Computed values

| crystal | case | theory | remark | ETS − E(separated reactants) [eV] | shift of the transition-state energy by the inhibitor, inhibited less uninhibited surface, each at its best site [eV] |
|---|---|---|---|---|---|
| amorphous HfO₂ with 6.7×10¹⁴ OH/cm² | reaction HfCl4 → HfCl3* + Cl* at a full inhibitor layer of butyltrihydroxysilane (bound by Si(nBu)(OH)3 + OH* → SiC4H11O3* + H2O; 4.2 per nm²), less one molecule per cell,, 1.19 nm² cell | HSE06-D3(BJ)//r²SCAN+rVV10 | not checked against measurements; one patch of a glass that a learned potential made; the inhibitors move aside, over an unknown barrier; the reference layer relaxed to a lower form; the top may be a constrained point on the way into the layer | -1.03 | 1.34 |